DFT results

* hexagonal Sb₂Te, Se_{Te} (6-fold site), 1 of 12 replaced: r2SCAN+rVV10 (remark: doubtful: it includes the strain energy of another functional's geometry) substitution energy E_sub -0.22 eV
* Bi2Te3-type In₂Te₃, I_{Te} (6-fold site), 1 of 21 replaced: SevenNet-l3i5 (machine-learned potential) (remark: doubtful: it includes the strain energy of another functional's geometry) substitution energy E_sub -0.92 eV
* ordered ZrPtGa₀.₅Al₀.₅ in P6̄m2, Ge_{Ga}, 1 of 6 replaced: r2SCAN meta-GGA substitution energy E_sub 0.16 eV
* NbAu₂ in P6/mmm, Bi_{Nb}, 1 of 9 replaced: r2SCAN+rVV10 (remark: doubtful) substitution energy E_sub 2.06 eV
* Ti₂TaW₂N₅ in P3m1, S_{N} (next to 3 Ta and 3 Ti), 1 of 20 replaced: SG4 (remark: doubtful: it includes the strain energy of another functional's geometry) substitution energy E_sub 2.15 eV
* La₃BiO in R3̄m, N_{O}, 1 of 9 replaced: MACE-MPA-0 (machine-learned potential) substitution energy E_sub 2.91 eV
* Pt₃Se₄ in R3̄m, Cl_{Se} (site 2 of 2), 1 of 16 replaced: rVV10 substitution energy E_sub -0.10 eV
* Ba₄PdAg₃ in Pmm2, In_{Pd}, 1 of 4 replaced: TM (remark: doubtful: it includes the strain energy of another functional's geometry) substitution energy E_sub 0.15 eV
* cubic antiperovskite Ca₃SnO, Cl_{Sn}, 1 of 7 replaced: HSE06 hybrid DFT (remark: doubtful: it includes the strain energy of another functional's geometry) substitution energy E_sub 2.00 eV
* GeSiC₃ in R3̄m, P_{Si}, 1 of 8 replaced: DFT-LDA (remark: doubtful: it includes the strain energy of another functional's geometry) substitution energy E_sub 1.24 eV
* Au₂Ag₃ in I4/mmm, Li_{Ag} (next to 8 Ag and 4 Au), 1 of 15 replaced: r2SCAN meta-GGA substitution energy E_sub -0.72 eV
* Cu2Al3 in P-3m1, Na substituting for Al (11-fold site), 1 in 27: HSE06 hybrid DFT (remark: doubtful) substitution energy E_sub 0.74 eV